First-principles data

monoclinic zirconium oxide, C_O, charge +2, spin 1, on the O site with 3 Zr at a mean 2.09 Å, about C1 symmetry, nucleus: Zr with 6 O at 2.03 to 2.32 Å and 1 C at 2.44 Å, 2.44 Å from the atom with the most spin by PBEsol on HSE06 geometries (remark: this charge is never the stable one; the ground state is unsure) → e²qQ/h (⁹¹Zr) -33.2 MHz, Voronoi atomic spin population ρ 0.090 electrons